Simulation summary

We ran transition-state theory on optB88-vdW//r2SCAN+rVV10 (no better than guessing on published processes) on the initial uptake of tetraisopropoxohafnium with no inhibitor on bare Cu(111) surface relative to amorphous TiO₂ with 4.1 OH nm⁻² (precursor pressure at the surface 10 Pa) (remark: r2SCAN+rVV10 missed its lab check on sticking probabilities; first steps on ideal surfaces, not a film's selectivity; one patch of a glass that a learned potential made; this approach missed its lab check on selectivity; uptake on Cu(111) may be too high; uptake on TiO2 may be too high) and found that its log10 of the uptake rate ratio of Cu(111) to TiO₂ at 150 °C is 0.0.